## 4H-SiC, Ca on the Si site, 4H, site Si_k, q = +1, 2S = 3
PBEsol results
remark: its small supercell probably lowers the symmetry; from a small supercell, whose images affect the defect strongly
distance between Ca and its 3 nearest C neighbours: 2.24 Å
force constant k of the Ca–C stretch (3 nearest C atoms): 7.4 eV/Å²
interatomic distance r(Ca–C) to the 4th closest C atom: 2.30 Å
Ca–C stretching force constant for the 4th nearest C atom: 5.6 eV/Å²

## cubic diamond (C), Ca at a substitutional site, charge state -2
r²SCAN results
distance between Ca and its 4 nearest C neighbours: 1.97 Å
force constant k of the Ca–C stretch (4 nearest C atoms): 25.2 eV/Å²